First-principles data

Cu3Au-type VIr3, magnesium substituting for vanadium, 1 in every 8 substituted by DFT-r2SCAN => ΔE_sub 0.83 eV
Y2Ir4CuP3 [P-4m2, No. 115], tellurium substituting for phosphorus (4-fold site), 1 in every 12 substituted by r2SCAN+SOC => ΔE_sub 1.74 eV
Cd4Zn4Se7Te [P3m1], In substituting for Cd (site 3 of 4), 1 in 12 by DFT-HSE06 (remark: doubtful: it includes the strain energy of another functional's geometry) => ΔE_sub 1.20 eV
MgHfIr2 [P4/mmm, No. 123], zinc substituting for magnesium, 1 in every 8 substituted by DFT-r2SCAN => ΔE_sub 0.43 eV
In3N2P [Cmc21, No. 36], lead substituting for indium (site 3 of 3), 1 in every 12 substituted by DFT-PBEsol => ΔE_sub 1.42 eV
KLaFe2O6 [P4/mmm, No. 123], cobalt substituting for iron, 1 in every 8 substituted by DFT-PBEsol => ΔE_sub 1.12 eV
RbKNaSb [F-43m, No. 216], phosphorus substituting for antimony, 1 in every 8 substituted by DFT-HSE06 (remark: doubtful: it includes the strain energy of another functional's geometry) => ΔE_sub 1.06 eV
NbS [P3m1, No. 156], barium substituting for niobium, 1 in every 18 substituted by MACE-MPA-0 (machine-learned potential) => ΔE_sub 2.45 eV